{"compound": "gas-phase dissociation SH(OiPr)⁺ → S(OiPr) + H⁺", "method": "ωB97M-V//ωB97X-D3(BJ)", "remark": "not checked against measurements; the ion is at best metastable", "ΔE_diss(0 K) [eV]": 8.17}
{"compound": "freestanding (-111)-oriented monoclinic ZrO2 (P21/c) thin film with a thickness of 5 cation layers", "system": "with 1 × (3 O replaced by 2 N) on each face per 44 Å² cell", "method": "one-shot HSE06 on r2SCAN+rVV10 orbitals and geometries", "remark": "not checked against measurements; the k-mesh can miss a band edge", "E_vac − E_CBM(bulk) averaged over both faces [eV]": 1.68}
{"compound": "wurtzite ZnO", "system": "Ga dopant on a Zn site (GaZn), charge +1", "method": "r²SCAN", "average partial charge from Bader analysis of 4 oxygen atoms 1.9 Å away from the defect center [e]": -1.29, "net Bader charge of one oxygen atom located 3.2 Å from the centre of the defect [e]": -1.27, "average partial charge from Bader analysis of 6 zinc atoms 3.2 Å away from the defect center [e]": 1.28, "average partial charge from Bader analysis of 6 zinc atoms 3.3 Å away from the defect center [e]": 1.28}
{"compound": "atomic O adsorbed on Mo(110) precovered with 10.7 CO per nm²", "system": "1.12 nm² cell", "method": "rev-vdW-DF2", "shortest O–Mo bond length between adsorbate and surface [angstrom]": 2.02}
{"compound": "amorphous SiO2 with 4.1 OH per nm²", "system": "reaction Ru(tmm)(CO)3 → Ru(tmm)(CO)2* + CO (Ru(tmm)(CO)3 = tricarbonyl(trimethylenemethane)ruthenium) at a full inhibitor layer of trimethoxy(phenyl)silane (bound by SiPh(OMe)3 + H* → SiC8H11O2* + CH4O; 2.1 per nm²), less one molecule per cell,, 1.45 nm² cell", "method": "r2SCAN+rVV10", "remark": "an unconfirmed saddle; one patch of a glass that a learned potential made; the reference layer relaxed to a lower form; the slab has a lower form", "Bader charge of the reacting O atom at the transition state [e]": -1.49, "Bader charge of the reacting Ru atom at the transition state [e]": 0.88, "Bader charge of the reacting C atom at the transition state [e]": 1.16}
{"compound": "non-crystalline In-Ga oxide of metal composition In:Ga = 2:1", "system": "O atom (bonded to 3 In at 2.07 to 2.10 Å), defect-free, quenched sample 2", "method": "r²SCAN", "remark": "such values missed their lab check; a learned potential made the glass", "electric quadrupole coupling constant C_Q of the O-17 nucleus [MHz]": 3.20, "EFG asymmetry parameter η": 0.52}
{"compound": "diamond cubic Si", "system": "vacancy-Li pair (V_Si–Li_i), charge +1, spin 1, about Cs symmetry, nucleus: Si with 3 Si at 2.32 to 2.36 Å and 1 Li at 2.54 Å, 4.26 Å from the atom with the most spin", "method": "PBEsol on HSE06 geometries", "net spin within the atom's Voronoi cell [electrons]": 0.241}
{"compound": "amorphous Ga-Zn oxide (Ga:Zn = 1:2)", "system": "Ga atom (with a share of the trapped electrons; neighbours O at 1.81, 1.93 and 1.93 Å; nearest metal Ga at 2.52 Å; 1.5 Å from the defect) at an O vacancy (charge 0; the missing O was bonded to 2 Ga and 1 Zn; nearest metals Ga at 1.5 Å, Ga at 1.6 Å, Zn at 2.0 Å, Zn at 2.7 Å and Zn at 3.6 Å)", "method": "LAK ΔSCF on r2SCAN geometries", "remark": "not checked against measurements; a learned potential made the glass", "ΔE_B(Ga 2p) with respect to the pristine-film Ga average [eV]": -0.12}
{"compound": "amorphous InGaZnO4 with 6.9 OH per nm²", "system": "N atom (in C8H25N4Sn; bonded to H, 2 C and Sn; donating an H bond to O) of reacted Sn(NMe2)4 (turned into C8H25N4Sn (with H from the slab, on Ga and O)), coverage 0.86 per nm²", "method": "r2SCAN+rVV10", "remark": "one small patch, and a learned potential made the glass; the surface is metastable, as it has a lower form; other products may be lower", "bond distance R(N–H) [angstrom]": 1.07, "bond distance R(N–C) [angstrom]": 1.48, "bond distance R(N–Sn) [angstrom]": 2.22, "H···O distance as donor D in D–H···O [angstrom]": 1.58, "height h above the top non-H atom of the adsorbate-free slab [angstrom]": 0.6}
{"compound": "tetragonal MoGe2", "system": "r2SCAN structure", "method": "r²SCAN", "average carrier speed at the Fermi level [×10⁵ m/s]": 5.45}
{"compound": "4H-SiC", "space_group": "P6_3mc, No. 186", "system": "Pt at an interstitial site (Pt_i), net spin 1 μB at charge -1 and 0 μB at charge -2", "method": "HISS + one-dimensional multiphonon theory with HSE06 coupling", "remark": "such values missed their lab check badly, and real capture can be far faster", "direct multiphonon electron capture cross-section at 300 K, charge state -1 [cm²]": 4e-17}
{"compound": "V atom substituting for Mo in a free-standing 2H-MoS2 monolayer at +2% biaxial strain", "method": "rev-vdW-DF2", "remark": "a lower bound, as the guest's own compounds aren't counted; not checked against measurements", "E_f (q = 0, Mo-rich, μ_V = μ(bcc V)) [eV]": 0.19, "E_f (q = 0, S-rich, μ_V = μ(bcc V)) [eV]": -2.45}
{"compound": "gas-phase dissociative ionization e⁻ + GaH3(NHMe2) → GaH3 + HNMe2⁺ + 2 e⁻", "method": "B2GP-PLYP-D3(BJ)//ωB97X-D3(BJ)", "remark": "not checked against measurements", "0 K thermochemical threshold energy [eV]": 9.27}
{"compound": "gas-phase reaction Hf(CH3)2Cp2 + B(OH)(OSiH3)2 → Hf(OB(OSiH3)2)(CH3)Cp2 + CH4", "system": "second reactant: a molecular model of boron's hydroxyl; surface modeled: silica", "method": "transition-state theory with Eckart tunneling on ωB97M-V//ωB97X-D3(BJ)", "remark": "not checked against measurements", "log10 rate constant (cm3 molecule-1 s-1, 100 °C, high-P limit)": -20.8, "log10 rate constant (cm3 molecule-1 s-1, 200 °C, high-P limit)": -20.1, "log10 rate constant (cm3 molecule-1 s-1, 300 °C, high-P limit)": -19.7, "log10 rate constant (cm3 molecule-1 s-1, 400 °C, high-P limit)": -19.3}
{"compound": "TiO2 with an amorphous structure", "system": "one Ar atom, at one cell's lowest site, centred 1.79 Å from the nearest atom of the undisturbed glass, closest contact Ar to O 2.58 Å", "method": "r2SCAN on r2SCAN+rVV10 geometries", "remark": "not checked against measurements; a learned potential made the glass; bonds of the glass change", "solution energy E_sol (gas-phase reference, negative = bound) [eV]": 1.17}
{"compound": "H-covered Si(001)-2×1, with one P atom just under the site", "system": "reaction SiH4(g) + H* → SiH3* + H2(g) (exchange with a surface group; the molecule's Si atom gives one of its own H atoms to the leaving group, and takes the surface's) at a surface Si atom, 2.36 nm² cell", "method": "r2SCAN+rVV10", "remark": "not checked against measurements", "activation barrier relative to the adsorbed state [eV]": 2.42, "transition-state energy relative to the separated reactants [eV]": 2.23, "reverse activation energy from the adsorbed products [eV]": 2.40, "overall reaction barrier, maximum energy rise from any state to a subsequent state, including product desorption [eV]": 2.42}
{"compound": "hydroxylated monoclinic HfO2 (-111) facet with 2.3 terminal OH and 2.3 μ-OH groups per nm²", "system": "O atom (bonded to C and Hf; accepting an H bond from O) of intact adsorbed Hf(OMe)4, coverage 0.76 per nm²", "method": "HSE06 ΔSCF on r2SCAN+rVV10 geometries", "remark": "its lab check passed, but had no case like this; a bond of the surface opens", "O 1s binding energy (referenced to the vacuum level of the adsorbate-free surface, calibrated to one measured line) [eV]": 535.98, "O 1s core-level shift with respect to the substrate line [eV]": 0.78}
{"compound": "Cl-transfer step from adsorbed SiHCl2 to the Ir(111) surface, SiHCl2* → SiHCl* + Cl*", "method": "rev-vdW-DF2", "remark": "this method missed its lab check", "activation energy (E_a) relative to the adsorbed reactant state [eV]": 0.28}
{"compound": "glassy In2O3", "system": "O atom (bonded to 4 In at 2.10 to 2.51 Å), defect-free, quenched sample 3", "method": "HSE06 on r2SCAN geometries", "remark": "such values missed their lab check; a learned potential made the glass", "electric quadrupole coupling constant C_Q of the O-17 nucleus [MHz]": 3.36}
{"compound": "bare Ru(0001)", "system": "ordered monolayer of the carboxylic acid C13H26O2 (R-COOH → RCOO* + ½ H2, R = dodecyl), 4.54 molecules per nm², 2 per cell", "method": "rev-vdW-DF2", "remark": "not checked against measurements", "per-molecule reaction energy ΔE_r (from the uncoated surface and gaseous reactant, ΔE_r < 0 favorable) [eV]": -2.33, "area-normalized reaction energy with respect to the uncoated substrate and the vapor (negative values favorable) [eV/nm²]": -10.6, "φ (uncoated substrate) [eV]": 5.34}
{"compound": "unsupported monoclinic θ-Al2O3(100) film (C2/m, 6 cation layers)", "system": "indexed on a 11.8 × 2.9 × 5.6 Å cell, 2×1 cell, with 2 × (O replaced by NH) on each face per 33 Å² cell", "method": "r2SCAN+rVV10", "remark": "not checked against measurements", "surface stress component parallel to the 5.81 Å lattice vector (positive = tensile) [N/m]": 2.19, "τ_⊥ (surface stress normal to the 5.81 Å cell edge, tension positive) [N/m]": -0.26, "abs. shear surface stress (along the 5.81 Å cell axis) [N/m]": 0.00}
{"compound": "gas-phase formation of Nb(SiH3)F4 and SiH3F from NbF5 and Si2H6 by silylation", "method": "transition-state theory with Eckart tunneling on PBE0-D3(BJ)//ωB97X-D3(BJ)", "remark": "not checked against measurements; part of the path wasn't followed, so the barrier may be higher", "log10 rate constant (cm3 molecule-1 s-1, 100 °C, high-P limit)": -27.9, "log10 rate constant (cm3 molecule-1 s-1, 200 °C, high-P limit)": -25.1, "log10 rate constant (cm3 molecule-1 s-1, 300 °C, high-P limit)": -23.2, "log10 rate constant (cm3 molecule-1 s-1, 400 °C, high-P limit)": -21.9}
{"compound": "the reactant complex of the gas-phase ligand exchange PtF6 + AlCl3 → PtClF5 + AlCl2F", "system": "triplet", "method": "r2SCAN-D4//ωB97X-D3(BJ)", "remark": "not checked against measurements; strong spin-orbit coupling is left out", "ΔH_298 with respect to the isolated reactants [kJ/mol]": -162.8}
{"compound": "reaction CH2C* → CH2* + C* on Si-terminated hexagonal MoSi2(10-11)", "method": "harmonic transition-state theory on optB88-vdW//rev-vdW-DF2", "remark": "the same calculation in rev-vdW-DF2 missed its lab check on barriers; no saddle was found on the path", "200 °C forward rate constant, log10(k/s⁻¹)": -2.5, "300 °C forward rate constant, log10(k/s⁻¹)": 0.4, "400 °C forward rate constant, log10(k/s⁻¹)": 2.4, "base-10 logarithm of the per-site reverse rate constant in s⁻¹ at 300 °C and unit coverages": 0.7}